[PW91] Hf₃ZrO₈ (Cmmm): calculated minimum direct energy gap = 3.437 eV
[PBEsol] Lu₂Si₂O₇ (lutetium pyrosilicate) (Fd3̄m), -1% strain applied along the [110] axis (remark: doubtful): hole effective mass (harmonic mean over directions) = 1.321 mₑ
[PET-OMAD-S (machine-learned potential)] monoclinic InGaO₃ (C2/m), -1.5% strain applied along the [010] axis: total energy per atom referenced to zero strain = 1.900 meV per atom, tension-positive uniaxial stress = -3.304 GPa
[PBE] LiAg₃Cl₄ (C2/m), -1.5% biaxial strain parallel to (001): total energy per atom referenced to zero strain = 1.462 meV per atom, average of the two in-plane principal stresses (tension taken as positive) = -0.577 GPa
[PBEsol] Co₃Pt₂Cu₃Al₈ (Pmm2), +2.4% biaxial strain parallel to (001): net magnetization = 0.05 μ_B/atom
[r2SCAN] ZnHgSTe (Pmm2): density ρ = 6.535 g/cc, average distance from each atom to its closest neighbor = 2.510 angstrom, lattice constant a = 4.187 angstrom, length of lattice vector b = 4.284 angstrom, lattice parameter c = 6.029 angstrom, average of the 6 shortest interatomic distances from the Zn site = 3.013 angstrom
[PBE] NiAl₃ (nickel trialuminide) (C2/m): average DOS within approximately ±0.2 eV of the Fermi level = 0.463 states/eV per atom
[PET-OMAD-S (machine-learned potential)] Al4HfZrC5 (R3m): lowest Γ-point phonon frequency excluding acoustic modes (imaginary reported as negative) = 98.57 cm-1
[GW (G0W0@PBE)] CsPbI₃ (cesium lead iodide) (Pm3̄m): calculated minimum direct energy gap = 1.896 eV
[LDA] Co₂Pt₂SiGe (P6̄m2): net magnetization = 0.12 μ_B/atom
[MACE-MPA-0 (machine-learned potential)] HfRhGe (P-62m), at 2 GPa: atomic volume = 16.5 Å3/atom
[PBEsol] Ta₃SbO₁₀ (Pmm2), +2.4% strain applied along the [001] axis: distance from oxygen to the furthest atom in its first coordination sphere = 2.273 angstrom, mean strain normal to the load axis = -0.661 %